First-principles data

Formula & Space group & Theory & Remark & Result \\
\hline
Hf3FeAl3Si2 & P-62m & r2SCAN meta-GGA & - & modulus of the Fe atomic spin moment with SO coupling 1.01 μ_B \\
Cs2SrCaCl6 & Fm-3m & r2SCAN+rVV10 & - & energy separation ΔE to the next valence band 0.00 eV \\
FeNi3B2 & Fmm2 & r2SCAN meta-GGA & - & site-projected magnetic moment of Fe 2.55 μ_B; site-projected magnetic moment of B -0.06 μ_B \\
Sr2NiCoO6 & I4/mmm & r2SCAN+U & - & saturation magnetization 0.33 T; spin polarisation at the Fermi level 43 % \\
Ca2MgAs2 & Cmc21 & r2SCAN+rVV10 & - & me* 0.38 m0 \\
Hf3NbN & Pm-3m & r2SCAN meta-GGA & - & NN Hf–N separation 2.22 Å; NN Hf–Nb separation 3.14 Å \\
BiNi2BP2O10 & P21/m & r2SCAN+U & - & average Bader volume of Bi 19.0 Å3; average Bader volume of Ni 9.3 Å3; average Bader volume of B 1.2 Å3; average Bader volume of P 2.7 Å3; average Bader volume of O 12.8 Å3 \\
Ba3Co4Ge4 & I-43m & r2SCAN meta-GGA & - & CIE 1976 lightness 75; a* (CIELAB colour) 1; yellowness (b*) 3; chroma in the CIE L*a*b* colour space 3 \\
C7H14ClNS2Sn & P-1 & HSE06 hybrid DFT & - & calculated Eg 4.55 eV \\
Pt3Ag2 & I4/mmm & r2SCAN meta-GGA & - & magnetic moment per atom 0.00 Bohr magnetons per atom \\
FeIr2Zn & P4/mmm & r2SCAN meta-GGA & - & magnetic moment per atom 1.11 Bohr magnetons per atom \\
TmAgTe2 & P-3m1 & HSE06 hybrid DFT & 4f levels left out & calculated lowest direct bandgap 1.89 eV; calculated band gap with SOC 0.91 eV; calculated direct band gap with SOC 1.72 eV \\